MACE-MPA-0 (machine-learned potential) run on Sr6Sb3O2 in I4/mmm (remark: without LO-TO splitting) finished: maximum zone-center phonon frequency (no LO-TO splitting) = 349 cm⁻¹
DFT (PBEsol) run on In2Ga3P4As in Cm (remark: without LO-TO splitting) finished: maximum zone-center phonon frequency (no LO-TO splitting) = 363 cm⁻¹
DFT (PBEsol) run on Mg4Pd3Au in R-3m (remark: without LO-TO splitting) finished: maximum zone-center phonon frequency (no LO-TO splitting) = 289 cm⁻¹
DFT (PBEsol) run on LaSnSbO6 in P312 (remark: without LO-TO splitting) finished: maximum zone-center phonon frequency (no LO-TO splitting) = 654 cm⁻¹
SevenNet-0 (machine-learned potential) run on Co3PtPd in R3m (remark: without LO-TO splitting) finished: maximum zone-center phonon frequency (no LO-TO splitting) = 267 cm⁻¹
MACE-MPA-0 (machine-learned potential) run on ZrCoSi in P2_1/m (remark: without LO-TO splitting) finished: maximum zone-center phonon frequency (no LO-TO splitting) = 408 cm⁻¹
DFT (PBEsol) run on Y2SnTe4 in C2/m (remark: without LO-TO splitting) finished: maximum zone-center phonon frequency (no LO-TO splitting) = 178 cm⁻¹
DFT (PBEsol) run on Ba2Cu2BiS5 in C2/m (remark: without LO-TO splitting) finished: maximum zone-center phonon frequency (no LO-TO splitting) = 347 cm⁻¹